Crystal  Symmetry  System  Method  Remark  Result  measured
YAP (YAlO$_{3}$)  -  Ir-on-Al substitution, site fraction 1/8  HSE06  -  lattice constant a 5.388 Å; b lattice parameter 7.401 Å; cell length c 5.186 Å; average bond length at the dopant site (6 nearest neighbors) 2.036 Å; ΔV$_{atom}$/V$_{atom}$ 2.094 %  -
CoAgAl2  P-3m1  -  EAM (force field)  doubtful: it relaxed to a cell whose proportions differ from the given one's by over 8%; without LO-TO splitting  ω$_{max}$(Γ) 287 cm-1  -
NaAg$_{2}$InCl$_{6}$  R3  Pb-on-In substitution, site fraction 1/4  DD-RSH-CAM  doubtful  net magnetic moment of the simulation cell (spin only) 1 Bohr magnetons  -
MgCdSSe  Pm  -  PBEsol  -  conduction-band effective mass 0.16 m_0  -
Ga5N2P2Sb  R3m  (11-20) surface, 3.6 Å film  HISS+SOC  -  theoretical band-gap energy 2.7 eV  -
LaAg$_{4}$Al$_{2}$  I4/mmm  -  PBEsol  -  formation enthalpy -0.3 eV atom⁻¹  -
Sc$_{6}$RhAs$_{2}$  P$\bar{6}$2m  (10$\bar{1}$0) facet, 19.0 Å slab  r²SCAN+SOC  doubtful: it includes the strain energy of another functional's geometry  surface energy per unit area 0.9 J/m²  -
CdI$_{2}$  -  neutral vacant Cd site in a sheet, 36-atom supercell  HSE12  -  net magnetic moment of the simulation cell (spin only) 2 Bohr magnetons  -
MgSc$_{3}$Au$_{2}$  P4/mmm  (101) facet, 13.0 Å slab  optB88-vdW  -  work function Φ 3.9 eV  -
SrAl$_{2}$Te$_{4}$  I422  -  LDA  -  theoretical band-gap energy 1.4 eV  -
WPd$_{3}$Cu$_{2}$  P4/mmm  (110) facet, 7.8 Å slab  r2SCAN  doubtful  density of states within about 0.2 eV of the Fermi energy 0.681 states/eV per atom  -
TiSi$_{3}$TaC$_{5}$  P3m1  neutral vacant C site (site 1 of 5), 40-atom supercell  PBEsol  -  density of states within about 0.4 eV of the Fermi energy 0.204 states/eV per atom  -
Cs$_{4}$RhO$_{4}$  C2/m  (010) facet, 13.2 Å slab  LDA  -  magnetic moment 0.2 μ_B/atom  -
B-Nb2O5  C2/c  -  DD-r²SCANH  -  theoretical widest gap in the density of states around E$_{F}$ 4.512 eV; theoretical energy gap between occupied and unoccupied states 4.512 eV  Nb2O5 (phase not stated): band gap 3.4 eV (n-type)
Mg$_{3}$RhAg  C2/c  In-on-Mg substitution (next to 2 Ag, 9 Mg and 3 Rh), site fraction 1/18  r2SCAN  -  substitutional energy -0.1 eV  -
FePdAl$_{2}$  P4/mmm  Si-on-Al substitution, site fraction 1/16  PET-MAD-S 1.6 (machine-learned potential)  -  substitutional energy 0.1 eV  -